Simulation summary

P in Si(001) at +3.5% strain under H at Δμ = −0.04 eV by r2SCAN => surface energy σ 0.298 J/m^2, mean surface stress ⟨f⟩ 0.119 N/m, chemical-potential margin to the nearest phase boundary 0.18 eV, segregation energy E_seg -0.314 eV